| Compound | System | Method | Remark | Result |
|---|---|---|---|---|
| organosilicate glass (SiCOH) in porous form (methyl:Si = 2:3, cell formula Si27C18O45H54) | reaction Si-O + H2 → Si-H + H-O of one molecule with one Si-O bond, representative scissile bond of 1.62 Å, attacked Si center bearing 3 O and 1 C, departing O 2-fold coordinated by Si with a bond angle of 139° | r2SCAN+rVV10 | this method missed its lab check on reaction energies; the glass is a bond-switching model | Gibbs free energy of reaction at 25 °C with each gas at 1 bar 1.82 eV; Gibbs free energy of reaction at 400 °C with each gas at 1 bar 2.27 eV; Gibbs free energy of reaction at 900 °C with each gas at 1 bar 2.88 eV |
| amorphous HfSiO4 | reaction Hf-O + H2O → Hf-OH + H-O of one molecule with one Hf-O bond, at one 1.98 Å bond picked as typical, with the attacked Hf bonded to 6 O, and the leaving O to 1 Si and 1 Hf at an angle of 134° to the bond | r2SCAN+rVV10 | this method missed its lab check on reaction energies; a learned potential made the glass; other bonds change too; the search is unsure in glasses with a metal; the attacked bond doesn't fully break | Gibbs free energy of reaction at 25 °C with each gas at 1 bar 0.52 eV; Gibbs free energy of reaction at 400 °C with each gas at 1 bar 1.15 eV; Gibbs free energy of reaction at 900 °C with each gas at 1 bar 1.95 eV |
| Si28B6P4O75 glass (a borophosphosilicate with Si, B and P in the atomic proportions 14:3:2) | reaction B-O + HF → B-F + H-O of one molecule with one B-O bond, at one 1.36 Å bond between the attacked B (bonded to 3 O) and the leaving O (bonded to 1 B and 1 Si, bond angle 139°), selected for its low transition state | r2SCAN+rVV10 | this method missed its lab check on reaction energies; the glass is a bond-switching model; the attacked bond doesn't fully break | Gibbs free energy of reaction at 25 °C with each gas at 1 bar 0.18 eV; Gibbs free energy of reaction at 400 °C with each gas at 1 bar 0.75 eV; Gibbs free energy of reaction at 900 °C with each gas at 1 bar 1.47 eV |
| hydrogenated amorphous silicon carbonitride (a-SiCN:H, 39 at.% H, Si36N22C28H54 cell) | reaction Si-H + HF → Si-F + H2 of one molecule with one Si-H bond, r(Si–H) = 1.49 Å, one bond selected for low ETS, attacked Si CN = 1 (H) + 2 (N) + 1 (C), leaving H CN = 1 (Si) | r2SCAN+rVV10 | this method missed its lab check on reaction energies; the glass is a bond-switching model | ΔGr (byproduct removed to the gas phase, T = 25 °C, pi = 1 bar for every gas) -1.67 eV; ΔGr (byproduct removed to the gas phase, T = 400 °C, pi = 1 bar for every gas) -1.59 eV; ΔGr (byproduct removed to the gas phase, T = 900 °C, pi = 1 bar for every gas) -1.51 eV |
| amorphous Zr2Al2O7 | reaction Al-O + H2O → Al-OH + H-O of one molecule with one Al-O bond, at one 2.08 Å bond picked as typical, with the attacked Al bonded to 5 O, and the leaving O to 2 Al and 2 Zr at angles of 91°, 94° and 109° to the bond | r2SCAN+rVV10 | this method missed its lab check on reaction energies; a learned potential made the glass; other bonds change too; the search is unsure in glasses with a metal | Gibbs free energy of reaction at 25 °C with each gas at 1 bar 1.20 eV; Gibbs free energy of reaction at 400 °C with each gas at 1 bar 1.85 eV; Gibbs free energy of reaction at 900 °C with each gas at 1 bar 2.69 eV |
| amorphous SiOCN with 11% H (modelled as Si40O40N18C10H14) | reaction Si-C + HF → Si-F + H-C of one molecule with one Si-C bond, at one 1.84 Å bond picked as typical, with the attacked Si bonded to 1 O and 3 C, and the leaving C to 2 H and 2 Si at angles of 105°, 109° and 114° to the bond | r2SCAN+rVV10 | this method missed its lab check on reaction energies; the glass is a bond-switching model | Gibbs free energy of reaction at 25 °C with each gas at 1 bar -0.24 eV; Gibbs free energy of reaction at 400 °C with each gas at 1 bar 0.32 eV; Gibbs free energy of reaction at 900 °C with each gas at 1 bar 1.06 eV |
| methyl-terminated OSG (SiCOH) with Me/Si ≈ 0.33 (Si30C10O55H30 cell) | reaction Si-O + NH3 → Si-NH2 + H-O of one molecule with one Si-O bond, representative scissile bond of 1.62 Å, attacked Si center 4-fold coordinated by O, departing O 2-fold by Si with a bond angle of 137° | r2SCAN+rVV10 | this method missed its lab check on reaction energies; the glass is a bond-switching model | Gibbs free energy of reaction at 25 °C with each gas at 1 bar 1.74 eV; Gibbs free energy of reaction at 400 °C with each gas at 1 bar 2.35 eV; Gibbs free energy of reaction at 900 °C with each gas at 1 bar 3.12 eV |
| hydrogenated amorphous silicon carbonitride (a-SiCN:H, 21 at.% H, Si46N32C26H28 cell) | reaction Si-C + HF → Si-F + H-C of one molecule with one Si-C bond, for a single site chosen for its low-energy transition state, bond length 1.96 Å, the Si under attack bound to 1 N and 3 C and the departing C to 4 Si, Si–C–Si angles to the bond 85°, 110° and 132° | r2SCAN+rVV10 | this method missed its lab check on reaction energies; the glass is a bond-switching model; this glass's gap and easiest reactions may be those of defects | Gibbs free energy of reaction at 25 °C with each gas at 1 bar -0.39 eV; Gibbs free energy of reaction at 400 °C with each gas at 1 bar 0.21 eV; Gibbs free energy of reaction at 900 °C with each gas at 1 bar 1.00 eV |
| amorphous Si40O70 (SiOₓ, x = 1.75) | reaction Si-O + HF → Si-F + H-O of one molecule with one Si-O bond, representative scissile bond of 1.62 Å, attacked Si center 4-fold coordinated by O, departing O 2-fold by Si with a bond angle of 135° | r2SCAN+rVV10 | this method missed its lab check on reaction energies; the glass is a bond-switching model; the attacked bond doesn't fully break | Gibbs free energy of reaction at 25 °C with each gas at 1 bar 1.18 eV; Gibbs free energy of reaction at 400 °C with each gas at 1 bar 1.78 eV; Gibbs free energy of reaction at 900 °C with each gas at 1 bar 2.55 eV |
| a-Zn2SiO4 | reaction Si-O + H2O → Si-OH + H-O of one molecule with one Si-O bond, one typical bond, r(Si–O) = 1.66 Å, CN(attacked Si) = 4 O, CN(leaving O) = 2 Si + 1 Zn, θ at O = 120°, 121° relative to the bond | r2SCAN+rVV10 | this method missed its lab check on reaction energies; a learned potential made the glass; other bonds change too; the search is unsure in glasses with a metal; includes a lasting rearrangement of the glass | Gibbs free energy of reaction at 25 °C with each gas at 1 bar 1.10 eV; Gibbs free energy of reaction at 400 °C with each gas at 1 bar 1.78 eV; Gibbs free energy of reaction at 900 °C with each gas at 1 bar 2.66 eV |
| amorphous organosilicate dielectric (SiCOH) with a CH2 bridge fraction of 0.25 (model composition Si32C16O48H32) | reaction Si-O + HBr → Si-Br + H-O of one molecule with one Si-O bond, representative scissile bond of 1.62 Å, attacked Si center 4-fold coordinated by O, departing O 2-fold by Si with a bond angle of 136° | r2SCAN+rVV10 | this method missed its lab check on reaction energies; the glass is a bond-switching model; the attacked bond doesn't fully break | Gibbs free energy of reaction at 25 °C with each gas at 1 bar 1.78 eV; Gibbs free energy of reaction at 400 °C with each gas at 1 bar 2.38 eV; Gibbs free energy of reaction at 900 °C with each gas at 1 bar 3.14 eV |
| amorphous SiN:H containing 20 at.% hydrogen (modeled as Si44N62H26) | reaction Si-N + H2 → Si-H + H-N of one molecule with one Si-N bond, attack on the Si of an SiN4 unit at one 1.88 Å bond chosen for a low saddle point, leaving N shared by 3 Si at 119° and 129° to that bond | r2SCAN+rVV10 | this method missed its lab check on reaction energies; the glass is a bond-switching model; counted from a lower form of the glass | Gibbs free energy of reaction at 25 °C with each gas at 1 bar -0.02 eV; Gibbs free energy of reaction at 400 °C with each gas at 1 bar 0.49 eV; Gibbs free energy of reaction at 900 °C with each gas at 1 bar 1.18 eV |